With LDA on r2SCAN+rVV10 geometries, we obtain for a free-standing (010) slab of polar orthorhombic (Pca21) HfO₂ with 2 cation layers (polar axis c, with 2 H2O taken up on each face per 26 Å² cell) (remark: the same calculation in r2SCAN+rVV10 missed its lab check) a surface energy γ (mean of both faces, relative to the crystal and free H2O at 0 K) of -0.44 J/m² and a total-energy change on adsorption per H₂O added to the pristine slab (negative if stabilizing) of -2.014 eV.